First-principles data

## tetragonal IrPtNiGa intermetallic (P4/nmm)
HSE06 results
remark: doubtful
average volume per atom: 13.7 Å³/atom